Simulation summary

GGA-PBEsol gives As1 Pd1 Rh1 (#189) a bulk modulus of 205 GPa.
r²SCAN predicts that the Pb1 Pd2 Sc1 (110) surface (#225) (9.3 Å thick film) has an average nearest-neighbor distance of 2.758 Å, a distance between the top and bottom atomic planes of the slab of 7.902 Å and a minimum nearest-neighbour distance of 2.717 Å.
LDA gives Fe_Pd^× (next to 4 Hf and 8 Pd) in Fe1 Hf1 Pd6 (#123) (32-atom supercell, referenced to the pure elements) a formation enthalpy of 1.52 eV.
HSE gives a neutral Pd vacancy (next to 9 Pd and 3 Pt) in Pt2Pd5 (C2/m) (28-atom cell) a D(E) averaged from about 0.4 eV below to about 0.4 eV above E_F of 1.155 states/eV per atom.
r²SCAN predicts that a neutral Bi-on-Sc antisite in Sc2Sn3Bi (I41/amd) (24-atom cell, from the pure elements) has a formation enthalpy of 2.88 eV.
WC gives Co2Ni2PdSi10 (Imm2) a D(E) averaged from about 0.4 eV below to about 0.4 eV above E_F of 0.196 states/eV per atom.
LDA predicts that Vac_N^× in N2 S1 Sc4 Sn1 (#187) (32-atom simulation cell) has a D(E) averaged from about 0.4 eV below to about 0.4 eV above E_F of 0.422 states/eV per atom.
rVV10 gives a 2D sheet of H1 Nb1 Po2 (#160) (1 monolayer) a calculated VBM–CBM gap of 0.88 eV.
HISS gives Mo1 Rh1 Zr6 (#139) a D(E) averaged from about 0.2 eV below to about 0.2 eV above E_F of 0.831 states/eV per atom.
r²SCAN predicts that Co6 Ta1 Ti1 (#25) (remark: doubtful) has a D(E) averaged from about 0.4 eV below to about 0.4 eV above E_F of 0.793 states/eV per atom, a spin polarization around the Fermi energy of -47.00 % and a highest spin magnetic moment among all atomic sites of 1.570 μ_B.
r²SCAN+rVV10 gives Vac_Si^× (site 1 of 3) in Ca2 Co1 Pt3 Si4 (#115) (30-atom simulation cell) a D(E) averaged from about 0.4 eV below to about 0.4 eV above E_F of 0.466 states/eV per atom, a spin polarization around the Fermi energy of 2.36 % and a highest spin magnetic moment among all atomic sites of 1.044 μ_B.
GGA-PBEsol predicts that Na_Ti in alpha-TiAu (1-in-16 replacement) has a D(E) averaged from about 0.4 eV below to about 0.4 eV above E_F of 0.724 states/eV per atom.
r²SCAN gives Mg6S5Te (C222) a mean atomic volume of 24.3 Å^3/atom.
r²SCAN gives Al1 Co2 Mo1 (#123) a calculated VBM–CBM gap of 0.00 eV.
r²SCAN+rVV10 gives a 2D sheet of I2 Mg2 Se1 a calculated largest gap near E_F of 3.211 eV and a calculated HOMO-LUMO gap of 3.211 eV.
r²SCAN predicts that Bi_Hg in zinc blende HgSe (#216) (1-in-16 replacement) has an a-axis lattice constant of 6.242 Å, an average nearest-neighbor distance at the 4-coordinate dopant site of 2.847 Å and a change in average atomic volume of 2.452 %.